Simulation summary

When tetragonal Pt5Co3 (P4/mmm, tetragonal) is calculated with HSEsol (remark: doubtful: the cells may be in different spin or electronic states, so their differences needn't come from the stated change), the mean density of states in a window of roughly ±0.2 eV centred on EF is 0.367 states/eV per atom, the spin polarization near the Fermi level is -27.76 % and the highest spin moment of any atom is 2.384 μB.